Computed values

| Crystal | Case | Theory | Remark | Reaction energy from the separated reactants to the adsorbed products [eV] | Reaction energy between isolated reactants and isolated products [eV] |
|---|---|---|---|---|---|
| amorphous Si3N4 surface with 4.3 NH2 nm⁻² and 4.3 NH nm⁻² | reaction N-[C2H6ClSi]* + HfCl4 → N-HfCl3* + [C2H6ClSi]Cl at a full inhibitor layer of dichlorodimethylsilane (bound by SiMe2Cl2 + H* → SiC2H6Cl* + HCl; 2.6 per nm²), cell footprint 1.16 nm² | rev-vdW-DF2//r2SCAN+rVV10 | not checked against measurements; its edge-sharing tetrahedra may be unusually reactive; one patch of a glass that a learned potential made; the slab has a lower form | 0.59 | 0.74 |